Formula	Space group	Case	Method	Result
BaMgCu2	R-3m	-	DFT-PBEsol	electronic DOS in a window of about ±0.2 eV centered on the Fermi energy 0.568 states/eV per atom; average vF 5.067 10⁵ m/s; shear modulus (VRH average) 16.16 GPa; E_VRH 42.78 GPa; c11 78.44 GPa; c12 43.83 GPa
BaAuO2	P63/mmc	+3.38% shear strain between [0001] and [11-20]	DFT-PBEsol	electronic DOS in a window of about ±0.2 eV centered on the Fermi energy 1.453 states/eV per atom; strain energy Es 0.520 meV/atom; shear stress σs 0.218 GPa